When hcp ruthenium (6 GPa) is calculated with GGA-PBEsol, the D(E) averaged from about 0.2 eV below to about 0.2 eV above EF is 0.746 states/eV per atom and the mean Fermi velocity ⟨vF⟩ is 7.155 10⁵ m/s. We ran GGA-PBE on a nanosheet of molybdenum dibromide dioxide (in-plane strain: +1%, biaxial) and found that its ionization potential (IP) is 7.02 eV. We ran SCAN on potassium tetrafluoroindate (I-4m2, #119) and found that its atomic volume is 16.4 Å³/atom. When BaO6PbTi2 (I4mm, #107) is calculated with optB86b-vdW (remark: doubtful), the me* is 0.88 m_0. When CaHfO2S (P4/mmm) (at 3 GPa) is calculated with WC, the calculated band-gap energy is 2.13 eV. We ran GGA-PBE on half-Heusler TiPtGe (F-43m) (+2.4% uniaxial strain along [001]) and found that its minimum optical phonon frequency ω_min at the Γ point (imaginary modes negative) is 183.3 cm⁻¹, its relative permittivity εr (electronic contribution, averaged over directions) is 20.08 and its directionally averaged long-wavelength refractive index is 4.481. We ran SevenNet-l3i5 (machine-learned potential) on Al2BaNb2O12Pb3 (I4mm, #107) and found that its E_f is -2.27 eV atom⁻¹. When 6H-silicon carbide (under uniaxial strain of +1% in the [11-20] direction, other dimensions fixed) is calculated with GFN1-xTB (tight binding), the mh* (harmonic average over directions) is 0.892 m_0, the elastic strain energy is 1.392 meV/atom and the uniaxial stress (+ tensile, − compressive) is 3.912 GPa. Measurements on unstrained SiC (6H, P63mc) find a hole mass of 1 m_e. We ran HSE06+D3(BJ) on O5TaV (Pm, #6) and found that its calculated smallest direct gap is 2.631 eV. We ran GW (G0W0@PBE) on SnGeO4 (Cmmm) (+0.5% biaxial strain in the (001) plane) and found that its calculated smallest direct gap is 2.570 eV. When NaFe2S4 (P2/m) is calculated with GGA-PBEsol (remark: doubtful: it includes the strain energy of another functional's geometry), the E_f is -0.73 eV atom⁻¹. We ran MACE-MPA-0+D3(BJ) (machine-learned potential) on SSe2Zn3 (Cmc21, #36) and found that its atomic volume is 21.8 Å³/atom.